Ir2Ga2Si (P-3m1) / r²SCAN / states at Fermi level with spin-orbit coupling 0.39 per eV per atom
potassium neptunium bromide K$_{2}$NpBr$_{6}$ (P$\bar{3}$1m) / r2SCAN+rVV10 / mean Bader basin volume (K) 22.0 Å³ / mean Bader basin volume (Np) 19.5 Å³ / mean Bader basin volume (Br) 42.8 Å³
Li4Y3AsS8 (R-3m) / r²SCAN / energy above hull 39 meV/atom / cohesive energy 4.55 eV/atom / density 3.28 g/cm³
sodium barium osmium oxide NaBa$_{3}$Os$_{2}$O$_{9}$ (P6$_{3}$/mmc) / r²SCAN / permittivity at 633 nm (ε1) 8.2 / permittivity at 633 nm (ε2) 1.5
cesium potassium uranium bromide Cs$_{2}$KUBr$_{6}$ (Fm$\bar{3}$m) / r2SCAN+U / volume 43.3 Å³ per atom
CaAg$_{4}$ZnIn$_{2}$ intermetallic (R$\bar{3}$m) / r²SCAN / electrons per atom (filled shells, Ag 4d) 9.8 / band centre from the Fermi level (filled shells, Ag 4d) -5.26 eV / electrons per atom (filled shells, Zn 3d) 10 / band centre from the Fermi level (filled shells, Zn 3d) -7.84 eV / electrons per atom (filled shells, In 5s) 1.5 / band centre from the Fermi level (filled shells, In 5s) -5.79 eV
sodium plutonium tin selenide Na$_{2}$PuSnSe$_{4}$ (P2/m) / r2SCAN+rVV10 / net magnetic moment 0.00 μB per atom
RbTlB$_{2}$Br$_{8}$ (R$\bar{3}$) / r2SCAN+rVV10 / volume 30.4 Å³ per atom
rubidium platinum fluoride Rb$_{2}$PtF$_{8}$ (C2/m) / r²SCAN / mean Bader basin volume (Rb) 26.2 Å³ / mean Bader basin volume (Pt) 11.3 Å³ / mean Bader basin volume (F) 16.7 Å³
KTe$_{2}$I$_{8}$ (C2/m) / r2SCAN+rVV10 / states at the Fermi level 0.093 per eV per atom
Zr5C4N (Immm) / r²SCAN / permittivity at 633 nm (ε1) 6.9 / permittivity at 633 nm (ε2) 12
Y$_{2}$ScAl$_{2}$ intermetallic (Immm) / r²SCAN / net magnetic moment 0.21 μB per atom